DFT results

According to r²SCAN+rVV10 shifted to the HSE06 gap, PBr3 (Pnma) has a refractive index along the a axis at 589 nm of 1.92, a refractive index for 589 nm light polarised parallel to the b-axis of 2.16 and a refractive index along the c axis at 589 nm of 2.15.

According to r²SCAN shifted to the HSE06 gap, Cu4I2BrCl (I-42m) has a theoretical optical absorption onset relative to E$_g$ of 0.03 eV, a threshold energy for direct absorption of 10 per micrometer of 4.12 eV, a linear absorption coefficient (direct transitions, 589 nm) of 0.00 per μm and a maximum theoretical PV efficiency for a 0.5-micrometer-thick absorber (direct absorption only) of 14.7 %.

According to DFT (r2SCAN), the Ca-La-Pt compound Ca$_3$LaPt$_4$ (No. 123) has an electric field gradient V$_{zz}$ at La of 1.44 ×10²¹ V/m², a η$_Q$(La) of 0.00, a magnitude of the La quadrupole coupling constant of 7.15 MHz and a highest nuclear quadrupole resonance frequency of lanthanum of 1.53 MHz.

According to DFT (r2SCAN), ZrTaGa (P4/nmm) has a hyperbolic window width of 0.00 eV and an average interband contribution to Im(ε) in the 800–2500 nm range of 28.

At the r²SCAN+rVV10 level, protactinium pentachloride (No. 15) shows a shear modulus G of 8.1 GPa, an elastic modulus (E) of 20.0 GPa, a Poisson's ratio of 0.24, a mass per unit volume of 3.78 g/cc, a bulk modulus B of 10.5 GPa and a universal anisotropy factor A$_U$ of 3.0. Experiment gives it a density of 3.74 g/cm³ (monoclinic).

According to DFT (r2SCAN), the Sr-Ca-La compound Sr$_8$Ca$_2$La (No. 12) has an elastic stiffness constant C$_{44}$ of 12.2 GPa, an elastic stiffness constant C$_{55}$ of 4.5 GPa, an elastic stiffness constant C$_{66}$ of 13.4 GPa, an elastic stiffness constant C$_{15}$ of -3.5 GPa, an elastic stiffness constant C$_{25}$ of -0.2 GPa and an elastic stiffness constant C$_{35}$ of 3.6 GPa.

At the DFT (r2SCAN) level, ScZr$_2$Sb (scandium zirconium antimonide) (No. 63) shows a shear modulus G of 42.1 GPa, an elastic modulus (E) of 109 GPa, a Poisson's ratio of 0.29, a mass per unit volume of 6.17 g/cc, a bulk modulus B of 85.2 GPa and a universal anisotropy factor A$_U$ of 0.82.

According to r²SCAN+rVV10, Rb2HgTiS4 (Fddd) has a volume per atom of 29.1 Å3/atom.

According to DFT (r2SCAN), the Ti-Mo-Ir compound Ti$_3$MoIr$_2$ (No. 65) has an interband imaginary permittivity ε″ at 3 eV of 19 and an interband imaginary permittivity ε″ at 5 eV of 14.

According to DFT (r2SCAN), HfNbNiGe2 (C2/m) has a ρλ along the worst axis of 31.2 ×10⁻¹⁶ Ω m².

According to r²SCAN+rVV10, AsFS (No. 11) has a B/G of 1.48, a longitudinal wave velocity of 3.36 km/s, a transverse acoustic velocity of 2.01 km/s, a v$_m$ of 2.22 km/s, a Debye characteristic temperature of 241 K and a κ$_L$,min of 0.55 W m-1 K-1.

At the DFT (r2SCAN) level, Sr$_2$PdGa$_3$Ge$_4$ (strontium palladium gallium germanide) (No. 115) shows an occupation n_4d per Pd atom of 9.4, a centre of gravity of the occupied Pd 4d states with respect to the Fermi energy of -3.13 eV, an occupation n_4s per Ga atom of 1.1, a centre of gravity of the occupied Ga 4s states with respect to the Fermi energy of -7.08 eV, an occupation n_4p per Ga atom of 2.2 and a centre of gravity of the occupied Ga 4p states with respect to the Fermi energy of -4.34 eV.